Calculated properties

At the PBEsol level, Sr2TiN2Br2 (I4/mmm) shows a volume per atom of 19.6 Å^3/atom.